First-principles data

NiAl (Pm-3m), randomly placed Mo atoms on Ni sites, 11.8 per 100 lattice sites, or 24% of the Ni sites by DFT (PBEsol) → typical Mo–Mo nearest-neighbor distance 2.68 angstrom, typical shortest Mo–Ni distance for each Mo atom 2.88 angstrom, typical shortest Mo–Al distance for each Mo atom 2.57 angstrom, typical Ni–Ni nearest-neighbor distance 2.80 angstrom, typical shortest Ni–Al distance for each Ni atom 2.45 angstrom, typical Al–Al nearest-neighbor distance 2.78 angstrom